Computed values

We ran DFT-r2SCAN on the Ga₂O₅Sr₂ (100) surface (space group Pbca) and found that its surface energy σ is 1.04 J m⁻².